Compound & Space group & Case & Theory & Remark & Result \\
\hline
Mg$_4$AlSb & R$\bar{3}$m & (11$\bar{2}$0) surface, thickness t = 7.0 Å & LDA & doubtful: it includes the strain energy of another functional's geometry & surface energy 0.73 J/m2 \\
SrAlSnH & P3m1 & (11$\bar{2}$0) surface, thickness t = 6.7 Å & HSE06 & - & electron affinity 3.69 eV \\
GaAlB$_2$N$_4$ & P3m1 & - & HSE06@PBE & - & calculated band gap 4.90 eV \\
Ag$_2$CO$_3$ & P2$_1$/m & (001) surface, thickness t = 4.9 Å & PET-OMat-S+D3(BJ) (machine-learned potential) & - & surface energy 0.59 J/m2 \\
HfSi$_3$O$_8$ & P2/m & - & HSE06 & - & calculated widest gap near the Fermi level 3.395 eV; calculated gap between filled and empty levels 3.395 eV \\
hexagonal Laves phase CaMg$_2$ & - & Mg$_{Ca}$[0] center, supercell of 36 atoms & LDA & - & density of states within about 0.4 eV of the Fermi level 0.667 states/eV per atom \\
2H-GaCuO$_2$ & - & (10$\bar{1}$0) surface, thickness t = 13.1 Å & HSE06+D3(BJ) & - & electron affinity 3.92 eV \\
Ti$_2$Cu & I4/mmm & - & PBEsol & - & density of states within about 0.2 eV of the Fermi level 0.602 states/eV per atom; mean Fermi velocity 3.286 10⁵ m/s \\
B2 CoSi & - & - & PBEsol & doubtful & mean Fermi velocity 2.425 10⁵ m/s \\
ZrPCl & P3m1 & O substituting for Cl, under +2.4% of biaxial strain in the (0001) plane, 1 in 9 & r2SCAN & doubtful & net spin moment of the cell 1 μB \\
Al3As2Sb & P3m1 & - & r2SCANh & - & calculated widest gap near the Fermi level 1.538 eV; calculated gap between filled and empty levels 1.538 eV \\
TiNbCo4 & F-43m & neutral Co vacancy, 24-atom cell, from the pure elements & LDA & - & formation energy 2.26 eV \\